Within HSE06 on r2SCAN geometries, an In atom (neighbours O at 2.15, 2.16, 2.19, 2.20 and 2.32 Å; nearest metal In at 3.09 Å; 2.14 Å from the defect) with the most spin in its sphere at an O vacancy (charge +1; the missing O was bonded to 4 In; nearest metals In at 2.1 Å, In at 2.2 Å, In at 2.3 Å, In at 2.7 Å and Ga at 3.6 Å) in a-In-Ga-O (cation ratio In:Ga = 2:1) (remark: not checked against measurements; a learned potential made the glass; this method's Ga and In couplings were 30 to 70% too small in two measured radicals; the isotropic part lacks core polarization; this form is never the stable one in HSE06) is found to have an isotropic ¹¹⁵In HFCC of 2049 MHz, a principal hyperfine parameter Aii of ¹¹⁵In (smallest in magnitude) of 1975 MHz, a ¹¹⁵In HFCC (intermediate-magnitude principal component) of 1978 MHz and a ¹¹⁵In hyperfine coupling tensor principal component (largest in magnitude) of 2193 MHz.
Within ωB97M-V/SMD//B3LYP-D4, the second transition state in the aqueous cleavage of the Ge-Ge bond of GeH2(OH)-GeH3 (a cluster model of germanium) by F⁻ (3 further explicit waters, etchant at 1 mol/L, associative path; at this point: Ge-Ge breaks) is found to have a Wiberg bond index of the Ge–Ge bond to the leaving group of 0.03, an IAO partial charge of the central Ge of 1.24 e and a net atomic charge of the leaving Ge from IAO population analysis of -0.41 e.
Within r2SCAN+rVV10, a single Rh adatom at an Co-substituted A-type step of Rh(111), with every second edge atom replaced by Co (remark: this method missed its lab check on metal adatoms; the added element's arrangement is assumed) is found to have an Ead at the lower side of the step edge (isolated-atom reference, negative = stable) of -5.441 eV.
An F atom (bonded to Cl; one of 2 alike) of intact adsorbed ClF3 on amorphous Al₂O₃ surface at a coverage of 7.2 OH per nm² (0.90 nm⁻² coverage) was studied in r2SCAN ΔSCF on r2SCAN+rVV10 geometries (remark: not checked against measurements; one small patch, and a learned potential made the glass; the surface is metastable, as it has a lower form; at best metastable, as a reacted form is lower; less sure, as electrons probably drifted into a level that the hole pulls down), where its F 1s core-level binding energy shift ΔEB referenced to F in the 1.71 Å F–Cl bond of the free ClF₃ molecule equals -1.57 eV and its final-state (screening) part of the F 1s shift (relative to F bonded to Cl in gaseous ClF3, 1.71 Å from its heavy neighbour) equals -1.75 eV.
Within scalar-relativistic r2SCAN, the isolated neutral As–Pd diatomic system (lowest-lying state found, unrestricted orbitals) is found to have a net number of unpaired spins at a separation of 0.35 Å of 1, a net number of unpaired spins at a separation of 0.4 Å of 1, a net number of unpaired spins at a separation of 0.45 Å of 1, a net number of unpaired spins at a separation of 0.5 Å of 1, a net number of unpaired spins at a separation of 0.6 Å of 1 and a net number of unpaired spins at a separation of 0.7 Å of 1.
Within scalar-relativistic Hartree-Fock, the isolated neutral Ta–Pt diatomic system (lowest state identified, atoms colliding head-on, vs. initial relative kinetic energy) (remark: not checked against measurements; lacks spin-orbit coupling, which matters here) is found to have a closest-approach distance at 1 eV of 1.946 angstrom, a closest-approach distance at 3 eV of 1.846 angstrom, a closest-approach distance at 10 eV of 1.674 angstrom, a closest-approach distance at 30 eV of 1.467 angstrom and a closest-approach distance at 100 eV of 1.220 angstrom.
Within rev-vdW-DF2 on r2SCAN+rVV10 geometries, one Xe atom in densified glassy SiO₂ (remark: not checked against measurements; the glass is a bond-switching model) is found to have a median permeation activation energy EP (5 cells, maximum along the most favorable pathway through the glass, measured from the free gas) of 4.39 eV and a median diffusion barrier over 5 cells (highest point on the lowest-barrier path through the glass, relative to the lowest-energy site) of 3.58 eV.
Within r2SCAN, an Li-atom interstitial in amorphous SiCN:H film material with hydrogen concentration of 39 at.% (charge state 0, ground-state site in each structural model, averaged over models) (remark: not checked against measurements; the glass is a bond-switching model; charge or spin leaves the guest in some cells; the glass settled further in some cells) is found to have an insertion energy relative to bulk Li of 0.20 eV and a solution energy relative to a free Li atom of -1.37 eV.
Within r2SCAN+rVV10 on r2SCAN geometries, an extra La atom in PSG with P:Si = 1:8 (Fermi energy at midgap) (remark: not checked against measurements; the glass is a bond-switching model) is found to have an equilibrium charge state of 1 e.
Within LDA, polar orthorhombic (Pca21) ZrO2 with Si on 12.5% of the cation sites, with the dopants filling adjacent cation planes in turn, normal to the polar phase's a axis (stress-free, Zr28Si4O64 cell, single domain, axis 1 the long one and 3 along the polarization as counted from fluorite) (remark: not checked against measurements) is found to have a piezoelectric strain constant d31 of 7.6 pm/V, a piezoelectric strain constant d32 of -5.6 pm/V, a piezoelectric strain constant d15 of 2.8 pm/V and a piezoelectric strain constant d24 of 15.5 pm/V.
the gas-phase reaction Al(CH3CH(CH3)O)(CH3)2 + cyclo[NHSiH2NHSiH2] → Al(cyclo[NSiH2NHSiH2])(CH3)2 + CH3CH(CH3)OH (second reactant: a molecular model of a silazane ring of two Si; surface modeled: silicon nitride) was studied in PW6B95-D3(BJ)//ωB97X-D3(BJ) (remark: not checked against measurements; the saddle lies below the separated products; a structure keeps a stray imaginary mode), where its Δ‡H at 298 K (singlet PES, referenced to separated reactants) equals -34.8 kJ/mol.
Within HSE06, W on In's site next to Zn on Ga's site in InGaZnO4 [P2/m] (with its cations ordered, in its lowest form at each charge) (remark: the supercell may bias an open shell's anisotropy; not checked against measurements) is found to have a min eig(Pij), elastic dipole tensor, q = +1, EF − E_VBM = 0 (positive for expansion) of -1.4 eV, an intermediate principal value of the elastic dipole tensor (positive = expansive) for charge state +1, Fermi level at the VBM of 2.9 eV and a largest principal value of the elastic dipole tensor in charge state +1 with the Fermi level at the VBM (positive for lattice expansion) of 8.0 eV.
conversion of the ring species cyclo[CH(SiCl₂)CHCHCHCH]* to cyclo[CH(SiCl)CHCHCHCH]* with release of Cl* onto Co/Si-terminated CoSi(100) was studied in harmonic transition-state theory on optB88-vdW//rev-vdW-DF2 (remark: the same calculation in rev-vdW-DF2 missed its lab check on barriers), where its log10 of the forward rate constant in s⁻¹ at 200 °C equals 8.9, its log10 of the forward rate constant in s⁻¹ at 300 °C equals 9.4, its log10 of the forward rate constant in s⁻¹ at 400 °C equals 9.8 and its log10 kb (s⁻¹ per site, unit coverages) at 300 °C equals 9.8.
Within PBE0-D3(BJ)/SMD//B3LYP-D4, the oxidation of the Si-Si bond in the silicon cluster model Si(SiH₃)₃-SiH₃ by H₂O₂ in aqueous solution (microsolvated by 3 additional H2O, c(etchant) = 1 mol/L, oxidation in multiple steps) (remark: this method missed its lab check; in ωB97M-V/SMD it lies below a neighboring minimum, so is no barrier from that side) is found to have a ΔG_TS1 vs. isolated reactants (Si–O bond making plus 2 H transfers, T = 25 °C) of 96.4 kJ/mol.
wz-AlN:Ca,Hf with 16.7% Ca and 16.7% Hf as percentages of all cation sites ((0001) layer biaxially strained by +1%, one Al₃₂Ca₈Hf₈N₄₈ quasirandom cell, no configurational averaging) was studied in r2SCAN+rVV10, where its mean net Bader charge of Al equals 2.48 e, its mean net Bader charge of Ca equals 1.44 e, its mean net Bader charge of Hf equals 2.31 e and its mean net Bader charge of N equals -2.28 e.
Within r2SCAN+rVV10, the reaction Ti-O + HF → Ti-F + H-O of one molecule with one Ti-O bond in amorphous phase of TiO₂ (bare site, one Ti–O bond (1.78 Å, Ti–O–Ti angle 131°) chosen for a low-lying TS, with 5 O around the Ti to be attacked and 2 Ti around the leaving O) (remark: a learned potential made the glass) is found to have a QTAIM charge of the attacked Ti center of 2.29 e and a net Bader charge on the departing O of -1.05 e.
free-standing wz-AlN(10-10) (bulk space group P6_3mc, thickness of 4 cation layers) (unpassivated) was studied in r2SCAN+rVV10 (remark: not checked against measurements), where its average metal–nitrogen bond distance for surface N bonded to 3 cations equals 1.80 angstrom, its average Bader charge of surface N_3c equals -2.33 e, its average metal–nitrogen bond distance for surface N bonded to 4 cations equals 1.88 angstrom and its average Bader charge of surface N_4c equals -2.43 e.
Within r2SCAN+rVV10, the reaction N-H* + SiMe2(C2H4CF3)(NMe2) → N-SiMe2(C2H4CF3)* + HNMe2 (SiMe2(C2H4CF3)(NMe2) = (dimethylamino)dimethyl(3,3,3-trifluoropropyl)silane) on non-crystalline Si₃N₄ with 4.3 surface NH₂ and 4.3 surface NH per square nanometer (A = 1.16 nm² per cell) (remark: its edge-sharing tetrahedra may be unusually reactive; one patch of a glass that a learned potential made; the slab has a lower form) is found to have a product-state length of the newly formed Si–N bond of 1.73 angstrom.
the gas-phase dissociative ionization e⁻ + GeMe2(CF3) → GeMe(CF3) + CH3⁺ + 2 e⁻ was studied in r2SCAN-D4//ωB97X-D3(BJ) (remark: not checked against measurements), where its thermochemical threshold Eth(0 K) equals 12.22 eV.
Within HSE06 on r2SCAN geometries, interstitial Zn in low-density vitreous SiO₂ (defect charge +1, EF at mid-gap, mean over cells (lowest-energy site in each)) (remark: not checked against measurements; the glass is a bond-switching model) is found to have a solution energy relative to a free Zn atom of 0.85 eV.
the gas-phase abstraction SiH2(CH3)2 + Br → SiH(CH3)2 + HBr was studied in collision-limit rate theory on ωB97M-V//ωB97X-D3(BJ) (remark: no saddle was found, and the real rate may be far lower), where its common logarithm of an upper bound on the high-pressure-limit reaction probability per collision at 100 °C equals -3.4, its common logarithm of an upper bound on the high-pressure-limit reaction probability per collision at 200 °C equals -2.3, its common logarithm of an upper bound on the high-pressure-limit reaction probability per collision at 300 °C equals -1.6 and its common logarithm of an upper bound on the high-pressure-limit reaction probability per collision at 400 °C equals -1.1.
Random substitution of zirconium by silicon in SiZr [Cmcm, orthorhombic] (Zr-site fraction 12%, overall site fraction 6.2/100, no phonons, direction-averaged) was studied in r2SCAN + Kubo-Greenwood on PBEsol geometries (remark: not checked against measurements; many defects may have changed form on relaxing; not fully relaxed), where its residual (zero-temperature) resistivity equals 147 μΩ cm and its concentration-normalised residual resistivity of the defects equals 24 μΩ cm per % of sites.
the reaction CH* → C* + H* on Si-terminated TaSi₂(10-12) was studied in harmonic transition-state theory on RPBE//rev-vdW-DF2 (remark: the surface itself rearranges), where its log10 of the forward rate constant in s⁻¹ at 200 °C equals -2.2, its log10 of the forward rate constant in s⁻¹ at 300 °C equals 0.5, its log10 of the forward rate constant in s⁻¹ at 400 °C equals 2.4 and its log10 kb (s⁻¹ per site, unit coverages) at 300 °C equals 7.7.
Within r2SCAN, a Ga atom (neighbours O at 1.83, 1.83 and 1.84 Å; H at 1.63 Å; nearest metal Ga at 2.79 Å; 1.63 Å from the defect) at an O vacancy holding one H (charge +1; as H on metal; the missing O was bonded to 2 Ga and 2 Zn; nearest metals Ga at 1.8 Å, Zn at 2.0 Å, Ga at 2.5 Å, Zn at 2.7 Å and Zn at 2.9 Å) in a-Ga-Zn-O (cation ratio Ga:Zn = 1:1) (remark: such values missed their lab check; a learned potential made the glass) is found to have a NQCC C_Q for Ga-71 of -16.3 MHz and an EFG tensor asymmetry of 0.43.
Within PBE0-D3(BJ), gaseous [PbBr2]2 is found to have an electric dipole moment of 3.53 D, a HOMO energy, E_HOMO of -7.63 eV, a theoretical E_gap (HOMO-LUMO) of 5.29 eV, a vibrational zero-point energy of 7.6 kJ/mol, a S°_298 of 492 J/(mol K) and a harmonic IR peak position of the most intense band of 138 cm^-1.
the fifth transition state in the aqueous cleavage of the Si-Si bond of Si(OH)F2-SiH3 (a cluster model of silicon) by HF2⁻ (3 further explicit waters, etchant at 1 mol/L, associative path; at this point: 2 H transfers) was studied in B3LYP-D4/C-PCM, where its Si–Si(leaving group) distance equals 4.717 angstrom and its magnitude of the imaginary vibrational frequency equals 744 cm^-1.
Within harmonic transition-state theory on r2SCAN+rVV10//rev-vdW-DF2, CH₃C(CH)CH₃* → CH₃C(CH)CH₂* + H* on the Si-terminated (10-11) surface of hexagonal MoSi₂ (remark: the same calculation in rev-vdW-DF2 missed its lab check on barriers; the barrier may be too low, as DFT didn't follow the whole path) is found to have a log10 of the forward rate constant in s⁻¹ at 200 °C of 2.1, a log10 of the forward rate constant in s⁻¹ at 300 °C of 4.0, a log10 of the forward rate constant in s⁻¹ at 400 °C of 5.4 and a log10 kb (s⁻¹ per site, unit coverages) at 300 °C of -0.4.
one F atom replacing one O atom in amorphous In-Ga-Zn oxide (In:Ga:Zn atomic ratio 3:2:1) (where the host O had bonds of 2.00 Å to Ga and 2.15, 2.17 and 2.23 Å to In, Fermi level at the bottom of the conduction band, with respect to 1/2 F₂ and 1/2 O₂) was studied in HSE06 (remark: a learned potential made the glass; not checked against measurements; one site in one model), where its energy required to form the defect in charge state +1 equals -1.18 eV.
Within r2SCAN-D4//ωB97X-D3(BJ), gaseous IrOF4 (name: tetrafluorooxoiridium) (remark: not checked against measurements) is found to have a first vertical ionization energy of 11.33 eV, an AIE of 11.01 eV, a vertical EA of 3.30 eV, an AEA of 4.15 eV and a VDE (anion) of 4.41 eV.
Within LAK on r2SCAN geometries, an O atom (bonded to 2 In and 1 Ga; 3.41 Å from the defect) at an O vacancy holding one H (charge +1; as H on metal; the missing O was bonded to 3 In; nearest metals In at 2.0 Å, In at 2.5 Å, Zn at 2.8 Å, In at 2.9 Å and In at 3.3 Å) in amorphous In-Ga-Zn oxide (In:Ga:Zn = 4:2:3) (remark: such values missed their lab check; a learned potential made the glass) is found to have a C_Q(¹⁷O) of 3.10 MHz.
The ligand transfer F* + Al(CH3)3 → CH3* + AlF(CH3)2, which hands CH3 to a top Al atom (originally bonded to 5 F) on amorphous-phase AlF₃ (surface area of 1.39 nm² per cell) was studied in HSE06-D3(BJ)//r2SCAN+rVV10 (remark: r2SCAN+rVV10 missed its lab check on barriers; a higher saddle may lie on the way; one site of one small amorphous model), where its reaction barrier with respect to the adsorbed reactant equals 0.17 eV, its transition state energy with respect to the separated reactants equals -0.65 eV, its reverse barrier from the adsorbed products equals 0.83 eV and its overall barrier height with desorption, max(Ej − Ei) for state j after state i equals 1.24 eV.
Within LDA on r2SCAN+rVV10 geometries, a T-phase (P4mm) PbTiO₃ (001) layer between two grounded Pt (001) contacts (17 cation planes thick, ending in PbO, fcc Pt strained to fit the film, single domain, with Ba in place of all the outermost cations at its top interface) (remark: not checked against measurements; carriers spilled into the film in r2SCAN+rVV10, so barriers and fields reflect a pinned band edge, not the interface; an interface reacted) is found to have a difference in electron barrier height averaged over both contacts (upward minus downward polarisation) of -0.58 eV.